First-principles data

crystal  symmetry  system  theory  remark  surface energy [J/m²]
Cl6LiRbTe  #149  (11-20) surface, 9.9 Å thin film  PET-OMat-S (machine-learned potential)  -  0.20
Ni5Ge  Cmmm  (010) surface, 5.2 Å film  PBEsol  -  2.69
F6HgLiRb  #149  (11-20) surface, 5.4 Å thin film  HSE06  doubtful: it includes the strain energy of another functional's geometry  0.01
Ir4Rh  #166  (10-11) surface, 7.0 Å thin film  vdW-DF-C09  doubtful: it includes the strain energy of another functional's geometry  3.86
AlCuNbNi  #216  (1 1 0) surface, 10.6 Å thin film  r2SCAN+rVV10  -  2.21
Mg2TiAu3  P4/mmm  (101) surface, 12.0 Å film  HSE06  doubtful: it includes the strain energy of another functional's geometry  1.27
SrNiSi2  R-3m  (10-10) surface, 6.7 Å film  LDA  doubtful: it includes the strain energy of another functional's geometry  1.44
Cu3InSe4  #121  (1 0 0) surface, 11.2 Å thin film  r2SCAN+D4  doubtful: it includes the strain energy of another functional's geometry  0.87
AuIn  #63  (0 0 1) surface, 6.4 Å thin film  r²SCAN  -  0.83
Fe4Ni  #166  (10-11) surface, 4.2 Å thin film  LDA  doubtful: it includes the strain energy of another functional's geometry  2.99
tantalum mononitride  #109  (1 1 0) surface, 9.2 Å thin film  PET-MAD-S 1.6 (machine-learned potential)  -  3.08
Ag4CuLa5  #123  (1 0 1) surface, 10.8 Å thin film  r²SCAN  -  0.97